DFT results

| Crystal | Symmetry | Case | Method | Remark | ω_max(Γ) [cm-1] |
|---|---|---|---|---|---|
| manganese gallium silicide MnGaSi | I4/mmm, tetragonal | +2% (001) biaxial strain | SevenNet-0 (machine-learned potential) | without LO-TO splitting | 333 |
| CaOCl | C2/m, monoclinic | - | rev-vdW-DF2 | without LO-TO splitting | 858 |
| InHBr | Immm | - | DFT-r2SCAN | doubtful: it relaxed to a cell whose proportions differ from the given one's by over 8%; without LO-TO splitting | 4404 |
| barium gold phosphide Ba2AuP | R3m, rhombohedral | - | DFT-PBEsol | without LO-TO splitting | 203 |
| strontium ruthenium aluminum oxide Sr2RuAlO6 | Fm-3m, cubic | - | DFT-PBEsol | not the ground state; without LO-TO splitting | 805 |
| intermetallic TaMo5 | P2/m, monoclinic | +2% strain along the [100] axis, no transverse cell relaxation | DFT-PBEsol | doubtful: it relaxed to a cell whose proportions differ from the given one's by over 8%; without LO-TO splitting | 266 |
| strontium aluminum niobium oxide Sr2AlNbO6 | P4/mmm, tetragonal | - | DFT-PBEsol | without LO-TO splitting | 757 |
| LaRu2Si2N | I4/mmm, tetragonal | +1.5% [110] uniaxial strain | DFT-PBEsol | without LO-TO splitting | 987 |